Simulation summary

- slab model of the orthorhombic Pca21 ZrO2 (001) surface (free-standing, 6 cation layers), polar axis c, 1×2 cell, with 2 × (OH⁻ added on the positive face and H⁺ added on the negative face), doped with 2 Sc for Zr and 1 O vacancy per 53 Å² cell, dopants in the outermost cation layer at the polarization's positive face: LDA on r²SCAN+rVV10 geometries (remark: the same calculation in r2SCAN+rVV10 missed its lab check; includes a lasting rearrangement of the host; the doped film is only metastable with the dopants in the middle; includes a lasting rearrangement of the host with the dopants in the middle; includes a rearrangement of a face with the dopants in the middle) segregation energy from the film center, negative if favorable -0.221 eV per Sc
- free-standing (101)-oriented anatase TiO2 film (I41/amd, 6 cation layers thick), 2×1 cell, bare, doped with 2 Sc for Ti and 1 O vacancy per 39 Å² cell, dopants in the second cation layer: one-shot HSE06 on r²SCAN+rVV10 orbitals and geometries (remark: the same calculation in r2SCAN+rVV10 missed its lab check) segregation energy from the film center, negative if favorable 0.148 eV per Sc